We ran r2SCAN+rVV10 on intermetallic HfFeCo4 (F-43m, cubic) and found that its average DOS within approximately ±0.4 eV of the Fermi level is 0.910 states/eV per atom, its spin polarization ratio near the Fermi energy is -56.64 % and its largest single-site spin moment (m_max) is 3.079 Bohr magnetons.
We ran HSEsol on Ge4Bi3InTe10 (Pm, monoclinic) and found that its average DOS within approximately ±0.4 eV of the Fermi level is 0.180 states/eV per atom.
When the B_i^0 defect in intermetallic YTi3Pd12 (P4/mmm, tetragonal) (supercell of 32 atoms) is calculated with LDA, the average DOS within approximately ±0.4 eV of the Fermi level is 0.930 states/eV per atom.
We ran GGA-PBEsol on L12 Pt3V and found that its average DOS within approximately ±0.4 eV of the Fermi level is 1.012 states/eV per atom, its spin polarization ratio near the Fermi energy is 67.04 % and its largest single-site spin moment (m_max) is 1.403 Bohr magnetons. Measurements on Pt3V (phase not stated) find an ordered moment of 1 μB (for V, 1.7 K, atomically ordered).